| Compound | Symmetry | System | Method | Remark | Result |
|---|---|---|---|---|---|
| the gas-phase dissociative ionization e⁻ + MeSH → SMe⁺ (rearranged) + H + 2 e⁻ | - | parent molecule: methanethiol | CCSD(T)//ωB97X-D3(BJ) | not checked against measurements | 0 K thermochemical threshold energy 11.54 eV |
| La/Ta co-substituted Pca2₁ Hf0.5Zr0.5O2 (La on 6.25% of cation sites, Ta on 6.25% of cation sites) | - | (001) epitaxial film, 0% biaxial strain, alloy modeled by one Hf14Zr14La2Ta2O64 SQS, polarization reversal of 32 formula units along the lowest path found without constraints | HSE06 on r2SCAN+rVV10 geometries | not checked against measurements; its saddle is one of uniform reversal | switching barrier Eb 32.2 meV per formula unit |
| amorphous Ga-Zn mixed oxide with a molar Ga-to-Zn ratio of 5:1 | - | O atom (neighbours Ga at 1.82 Å (which has 4 O), Ga at 1.95 Å (4 O), Zn at 1.99 Å (4 O)), defect-free quenched configuration #6, spectral broadening 1 eV, measured ZnO peak used as the energy calibration standard | LAK with a full core hole on r2SCAN geometries | not checked against measurements; a learned potential made the glass | oxygen K-edge photoabsorption cross section at peak 1 of 4 1.00 Mb; absolute height of the 2nd of 4 peaks in the oxygen K-edge absorption spectrum 0.76 Mb; oxygen K-edge X-ray absorption cross section at peak 3 of 4 0.63 Mb; cross section at the 4th of 4 maxima in the O K-edge XANES 0.49 Mb |
| gas-phase oxidative addition Ru(cymene) + PH3 → RuH(cymene)(PH2) | - | cymene: p-cymene | ωB97X-D3(BJ) (ωB97X-V for some structures) | - | ΔS of reaction at 1 bar and 298 K -171.3 J/(mol K); ΣZPE(products) − ΣZPE(reactants) 12.1 kJ/mol |
| amorphous Ga2O3 | - | Ga atom (neighbours O at 1.85, 1.85 and 1.89 Å; H at 1.57 Å; nearest metal Ga at 2.97 Å; 1.57 Å from the defect) at interstitial H (charge -1; as H on metal; nearest metals Ga at 1.6 Å, Ga at 1.8 Å, Ga at 2.8 Å, Ga at 2.8 Å and Ga at 3.0 Å) | LAK ΔSCF on r2SCAN geometries | not checked against measurements; a learned potential made the glass; usually not the lowest form at this charge; includes a lasting rearrangement of the glass; without the cell's charged background, about 0.2 eV higher per unit of positive charge | ΔBE(Ga 2p) relative to the Ga mean in the defect-free film -0.13 eV |
| O-vacancy hopping along the (100) twin boundary in monoclinic HfO2 | - | charge state of the defect: 0 | PBEsol | the same calculation in r2SCAN missed its lab check | migration energy along [010] 2.28 eV |
| clean α-Al2O3(1-102) surface | - | C atom (bonded to O and 2 C; one of 2 alike) of intact adsorbed acetylacetone (enol), coverage = 0.82/nm2 | r2SCAN ΔSCF on r2SCAN+rVV10 geometries | not checked against measurements; at best metastable, as a reacted form is lower | initial-state part of the C 1s shift (relative to C bonded to O and 2 C in gaseous Hacac, C-O 1.25 Å, C-C 1.43 to 1.50 Å) 1.81 eV |
| hafnon (HfSiO4) | - | Si-Si pair (Si_{Hf}–Si_{Hf}), charge +2, spin 1, about C1 symmetry, nucleus: O with 1 Si at 1.63 Å and 2 Hf at 2.12 to 2.33 Å, 4.45 Å from the atom with the most spin | HSE06 | - | ¹⁷O A-tensor eigenvalue of smallest magnitude -0.42 MHz; ¹⁷O A-tensor eigenvalue of intermediate magnitude -0.56 MHz; ¹⁷O principal hyperfine coupling constant (largest in magnitude) -16.0 MHz; core-polarization contribution to the ¹⁷O isotropic hyperfine coupling constant 4.20 MHz |
| amorphous InGaZnO_x (In/Ga/Zn molar ratio 3/2/1) | - | Zn atom (neighbours O at 1.95, 1.98, 2.16 and 2.28 Å; H at 1.77 Å; nearest metal In at 3.10 Å; 1.77 Å from the defect) at interstitial H (charge -1; as H on metal; nearest metals Zn at 1.8 Å, In at 1.8 Å, In at 2.7 Å, Zn at 3.3 Å and Zn at 3.3 Å) | HSE06 on r2SCAN geometries | such values missed their lab check; a learned potential made the glass; usually not the lowest form at this charge | C_Q(⁶⁷Zn) -26.3 MHz; electric field gradient asymmetry parameter 0.51 |
| single adatom of Au at a step of type A (square microfacet) on Ag(111) | - | - | transition-state theory on RPBE with r2SCAN+rVV10's prefactor | the same calculation in r2SCAN+rVV10 missed its lab check on barriers; the prefactor is assumed, and may be tenfold off | exchange rate per path for step descent at 25 °C 7.4e+07 s⁻¹; exchange rate per path for step descent at 100 °C 5.1e+08 s⁻¹; exchange rate per path for step descent at 250 °C 4.7e+09 s⁻¹; exchange rate per path for step descent at 400 °C 1.6e+10 s⁻¹ |
| zinc-blende GaAs | F-43m | Cu on Ga's site next to N on As's site, in its lowest form at each charge | HSE06 | - | double acceptor level (−1/−2) above Ev 0.46 eV; pressure coefficient of ε(-1/-2) − EV 7 meV/GPa; d[EC − ε(-1/-2)]/dP 111 meV/GPa |
| amorphous In-Ga mixed oxide with a molar In-to-Ga ratio of 1:1 | - | hydroxyl's H at an O vacancy holding two H (charge +2) | LAK on r2SCAN geometries | such values missed their lab check, which had only other elements; a learned potential made the glass; some sites aren't minima in HSE06 | mean magnitude of the ²H quadrupolar coupling constant C_Q over 8 sites 0.240 MHz; unsigned quadrupolar coupling C_Q of the ²H nucleus, lowest value among 8 sites 0.187 MHz; ²H nuclear quadrupole coupling constant C_Q (absolute value, maximum over 8 sites) 0.284 MHz; 1σ dispersion in the magnitude of C_Q (e²qQ/h) for ²H over 8 sites 0.035 MHz |
| Si–Si cleavage through NH3-assisted water attack on SiH(SiH3)(OH)-SiH3 (a molecular model of silicon) in aqueous solution | - | 3 additional explicit H₂O, etchant at 1 mol L⁻¹, associative reaction path | ωB97M-V/C-PCM//B3LYP-D4 | this method missed its lab check | ΔG‡ at 25 °C (maximum rise in G from the reactants or any prior minimum) 52.4 kJ/mol; log10 of the per-bond transition state theory rate in s⁻¹ at 25 °C in 1 M etchant 3.6 |
| rutile GeO2 | - | F-Sb pair (F_{O}–Sb_{Ge}), charge 0, atom: F with 2 Ge at 1.88 to 1.95 Å, 1 Sb at 2.35 Å and 3 O at 2.37 to 2.43 Å, part of the defect | HSE06 ΔSCF on r2SCAN geometries | such values missed their lab check, which had only other elements | F 1s core-level binding energy shift relative to substitutional F on the O site in charge state +1 -1.28 eV |
| aqueous Ge(OGeH3)(OH)2-OGeH3 + HF2⁻ reaction (Ge–O cleavage, GeO2 cluster model) | - | 3 additional explicit H₂O, etchant at 1 mol L⁻¹, associative reaction path | ωB97M-V/SMD//B3LYP-D4 | this method missed its lab check | electronic energy of the exit-channel complex relative to the separated-reactant asymptote -92.9 kJ/mol |
| hydroxylated bixbyite Y2O3(111), with 3.1 bridging OH per nm² | - | C atom (in C2H5Zn; bonded to 3 H and C) of the adsorbed product of the step O-H* + ZnEt2 → O-ZnEt* + C2H6, coverage 0.52 per nm² | HSE06 ΔSCF on r2SCAN+rVV10 geometries | its lab check passed, but had no case like this; the product may have lower forms | EB(C 1s) (adsorbate-free surface E_vac = 0, calibrated to one experimental line) 288.95 eV |
| AlP | F-43m | interstitial Zn at the Al core of the 30° Shockley partial, Burgers vector 1/6⟨112⟩, line along ⟨110⟩, glide plane (111), core structure: glide set, with its core atoms paired along the line, one defect per 15.5 Å of line | r2SCAN | - | d_min(Zn–X) in bulk, X = any neighboring atom, charge state +2 2.39 Å; Löwdin charge of Zn in the bulk, charge state +2 1.43 e |
| Al7BN8 | Cm | Co on B's site, an ordered alloy | DD-RSH-CAM | a charge may not be stable; the carriers may be the host's own; this method missed its lab check | lowest stable defect charge state -2 e |
| dissociation of adsorbed N2O into adsorbed N2 and O on CH2CHCHCH2-precovered Mo(110) (1.8 CH2CHCHCH2 per nm²) | - | surface cell area 1.12 nm² | optB88-vdW//rev-vdW-DF2 | the same calculation in rev-vdW-DF2 missed its lab check on clean surfaces' barriers; the layer rearranges into a higher form than its reference, and a lower one may exist; an adsorbed state may be short-lived; it may split as it lands; the layer has a lower arrangement that the search missed; no saddle, as the path falls straight to the products; the top lies below the separated reactants or products | peak energy of the proposed reaction pathway with respect to the adsorbed reactant -0.08 eV |
| NH3(a) → NH2(a) + H(a) on Ru(10-15) precovered with 2.2 trimethylenemethane/nm² | - | 1.35 nm² cell, tmm: trimethylenemethane | rev-vdW-DF2 | the layer has a lower arrangement that the search missed; counts from the reactant's rearranged layer; the top may be too high, as its layer is in a higher form than the reactant's; the search may have missed a lower arrangement of the layer | N-H separation at the saddle point for the dissociating bond 1.44 Å; rigid-slab imaginary frequency at the first-order saddle point, given as a positive number 1136 cm⁻¹; net QTAIM charge on the adsorbate in the transition state -0.17 e; ZPE difference between transition state and initial state -0.18 eV |
| solid C6H14S2Te (SMILES CC(C)S[Te]SC(C)C) | - | molecular crystal, SG P-1, 2 f.u./primitive cell | rev-vdW-DF2 | this method missed its lab check on differences between like compounds; this functional's sublimation energies depend on the pseudopotentials | energy of sublimation in the static-lattice approximation 110.6 kJ/mol; enthalpy of sublimation at 298 K 106.4 kJ/mol; intermolecular cohesive energy (molecules fixed in their crystal conformation) 124.2 kJ/mol; molecular relaxation energy (gas-phase minimum minus isolated molecule at its crystal geometry) -13.5 kJ/mol |
| gaseous S(NMe2)2 | - | name: bis(dimethylamido)sulfur | B2GP-PLYP-D3(BJ)//ωB97X-D3(BJ) | not checked against measurements; the ion is at best metastable | EA (adiabatic, anion made up of loosely associated fragments) -0.47 eV; VDE of the anion (dissociated into weakly bound fragments) 1.99 eV |
| amorphous In-Zn mixed oxide with a molar In-to-Zn ratio of 2:1 | - | In atom (with a share of the trapped electrons; neighbours O at 2.14, 2.23 and 2.45 Å; H at 1.97 Å; nearest metal In at 3.24 Å; 1.52 Å from the defect) at an O vacancy with one H 3.1 Å away (charge -1; as H on metal; the missing O was bonded to 3 In; the metals nearest to the vacant site are In at 1.5 Å, In at 2.1 Å, In at 2.4 Å, Zn at 2.4 Å and In at 3.6 Å) | LAK ΔSCF on r2SCAN geometries | not checked against measurements; a learned potential made the glass; it may ionize in a larger cell; metals trap two of the electrons, and in HSE06 such forms are almost never as stable as charge +1; includes a lasting rearrangement of the glass; without the cell's charged background, about 0.2 eV higher per unit of positive charge | ΔBE(In 3d) relative to the In mean in the defect-free film -0.30 eV |
| reaction of adsorbed MoO(OH)Br2 with adsorbed H to form adsorbed MoOBr2 and adsorbed H2O on the Si-terminated (110) facet of Mo5Si3 | - | - | r2SCAN+rVV10//rev-vdW-DF2 | this method puts whole depositions too far uphill | energy change of the surface reaction, each species adsorbed on its own 0.90 eV |
| wurtzite AlN | P63mc | Hf on Al's site next to Zn on Al's site, charge +1, spin 1/2, about Cs symmetry, nucleus: Hf with 5 N at 2.02 to 2.94 Å, part of the defect, 4.98 Å from the atom with the most spin | PBEsol on HSE06 geometries | - | local spin population from Voronoi analysis 0.004 electrons |
| wurtzite BeO | - | O-site S, neutral charge state | r2SCAN + T-matrix | not checked against measurements | lowest phonon scattering resonance frequency (sharp or broad) from phase-shift analysis 9.0 THz |
| tetrakis(dimethylamido)hafnium(IV) on the bare (111) face of gold | - | molecular adsorption, coverage 0.86 nm⁻² | rev-vdW-DF2 | the same calculation in r2SCAN+rVV10 missed its lab check; the real surface's reconstruction is left out | ΔE_ads (negative means binding) -1.55 eV |
| low quartz (SiO2) | - | S-Zr pair (S_{O}–Zr_{Si}), charge +3, spin 1/2, about C1 symmetry, nucleus: O with 1 S at 1.58 Å and 1 Si at 1.74 Å, 1.58 Å from the atom with the most spin | DD-PBE0 on HSE06 geometries | - | a_iso(¹⁷O) -27.2 MHz; anisotropic part b of the ¹⁷O hyperfine interaction (A∥ = a_iso + 2b) -29.7 MHz; oxygen-17 quadrupole coupling constant (QCC) -10.0 MHz; local spin population from Voronoi analysis 0.159 electrons |
| amorphous In-Ga oxide (In:Ga = 1:5) | - | Ga atom (bonded to 5 O at 1.86 to 2.10 Å), defect-free, quenched sample 5 | HSE06 on r2SCAN geometries | such values missed their lab check; a learned potential made the glass | gallium-71 quadrupolar coupling C_Q -13.6 MHz |
| gaseous Si(OH)3(OMe) | - | name: trihydroxy(methoxy)silane | G0W0@ωB97X-D3(BJ)//ωB97X-D3(BJ) | not checked against measurements | electron binding energy of occupied level 11, numbered downward from the highest with degenerate levels taken together 22.8 eV; electron binding energy of occupied level 12, numbered downward from the highest with degenerate levels taken together 31.4 eV; electron binding energy of occupied level 13, numbered downward from the highest with degenerate levels taken together 32.4 eV |
| CHCCHCC(a) → CCCHCC(a) + H(a) on RuAl(110)-Al/Ru | - | - | RPBE//rev-vdW-DF2 | - | activation energy from the adsorbed reactant 1.00 eV |
| t-ZrO2:Gd (P42/nmc) with 12.5% Gd on the cation sublattice and 3.12% charge-compensating V_O on the O sublattice | - | polar-phase (001) in-plane lattice, ε∥ = +2%, this phase in its lowest-energy epitaxial orientation, single quasirandom Zr28Gd4O62 supercell | r2SCAN+rVV10 | this method missed its lab check; the tetragonal cell is distorted, and is tetragonal only on average | mean static relative permittivity at constant strain 26.2; zero-frequency out-of-plane permittivity, strain-clamped, with in-plane fourfold axis 29.5; smallest principal component of the clamped static dielectric tensor 20.2; second-largest principal static permittivity at constant strain 26.6; greatest principal value of the static relative permittivity tensor at zero strain change 31.7 |